alpha-gallium(III) oxide (space group #167), vanadium at the Ga position; r2SCAN; unpaired-spin count for q = +2 0.0; unpaired-spin count for q = +1 1; unpaired-spin count for q = 0 2; on-site magnetic moment of V in the +1 charge state, integrated over the PAW sphere 0.98 μB; on-site magnetic moment of V in the 0 charge state, integrated over the PAW sphere 1.83 μB